rev-vdW-DF2 gives CH3N(CH3)CH2CN(CH3)CH3 on Ni(111) a smallest bond length between N of the adsorbate and Ni of the surface of 2.01 angstrom, a smallest bond length between C of the adsorbate and Ni of the surface of 1.91 angstrom, a d_max(C-N) within the adsorbate of 1.49 angstrom and a r(C–C) within the adsorbate of 1.52 angstrom.